First-principles data

chalcopyrite AgAlS2, platinum-on-aluminum substitution (Pt(Al)), 1/10 substitution / PBEsol / substitutional energy: 4.2 eV
Rh3Sn in I4/mmm, Bi substituting for Sn, 1 in 8 / r2SCAN / substitutional energy: 1.3 eV